Q: What does r²SCAN give for hexagonal BaNbO3 (P63/mmc)?
A: The ΔE_f is -3.04 eV per atom.

Q: What does r²SCAN give for YPSe (Pnma)?
A: The ΔE_f is -1.66 eV per atom.

Task: estimate the r²SCAN result for tetragonal Rh2YZn2 (P4/mbm).
Answer: ΔE_f -0.57 eV per atom

Task: estimate the r²SCAN result for cubic S7Y8 (Fm-3m).
Answer: ΔE_f -2.12 eV per atom

Q: What does r²SCAN give for orthorhombic EuGe4LaPt2 (Amm2)?
A: The ΔE_f is -0.93 eV per atom.

Q: What does r²SCAN+rVV10 give for monoclinic NiSe4V (P2/m)?
A: The ΔE_f is -0.53 eV per atom.

Q: What does r²SCAN give for monoclinic GeK2O2S (C2/m)?
A: The ΔE_f is -1.64 eV per atom.

Task: estimate the r²SCAN result for orthorhombic PtRh5Ta2 (Pbam).
Answer: ΔE_f -0.69 eV per atom